DFT results

r2SCAN with HSE06 band edges gives Al(Ti) in Ba₄TiN₄ (No. 2) (in equilibrium with the competing phases the host would decompose into) a defect formation energy of the +2 charge state for E_F at the valence band edge of 0.44 eV and a defect formation energy of the -1 charge state for E_F at the valence band edge of 1.78 eV.

r2SCAN predicts that HfTi₂Ni₄Sb₄(001) (No. 121) (terminated by HfSb₂ over 2 Ni, from the bulk band edges) has an IP of 4.75 eV.